Computed values

crystal & case & theory & remark & result \\
\hline
platinum replacing one tantalum atom 0.6 Å below the nitrogen-terminated (10-11) face of ε-phase TaN & - & rev-vdW-DF2 & this method missed its lab check on pure metals & substitution energy (Pt taken from solid Pt, Ta returned to solid Ta) 1.89 eV \\
Ir substituting for one Ta atom at a depth of 1.3 Å in Al-terminated Al3Ta(110) & - & RPBE on rescaled rev-vdW-DF2 geometries & the same calculation in rev-vdW-DF2 missed its lab check on pure metals & substitution energy (Ir taken from solid Ir, Ta returned to solid Ta) -0.01 eV; segregation energy (from the like site 4.0 Å deep, negative if this site is favored) 0.17 eV \\
Ni in place of one Si atom in the top plane of the Co/Si-terminated CoSi2(110) surface & Ni relaxes off the site & rev-vdW-DF2 & this method missed its lab check on pure metals; metastable, as the impurity lies lower away from the site & substitution energy (Ni taken from ferromagnetic solid Ni, Si returned to solid Si) 0.57 eV; segregation energy (from the like site 3.8 Å deep, negative if this site is favored) -0.38 eV \\
substitutional Sb at the Ti site 3.1 Å below the Si/Ti-terminated TiSi(210) surface & lattice parameters b < c < a & RPBE on rescaled rev-vdW-DF2 geometries & the same calculation in rev-vdW-DF2 missed its lab check on pure metals & substitution energy (Sb taken from gaseous SbH3 minus 3/2 H2, Ti returned to solid Ti) 3.11 eV; segregation energy (from the like site 5.1 Å deep, negative if this site is favored) -0.72 eV \\